DFT results

With DFT-PBEsol, we obtain for rhombohedral LuSc$_{2}$AlN$_{4}$ in No. 160 a min. optical phonon freq. at Γ (imag. as negative) of 106.4 cm^-1.